First-principles data

Pb₂V₃Ti₃O in P1 by LDA (remark: doubtful: it includes the strain energy of another functional's geometry) -> alloy formation enthalpy from the P3̄m1 parent compounds Ti₆Pb₂O and V₆Pb₂O -18.34 meV atom⁻¹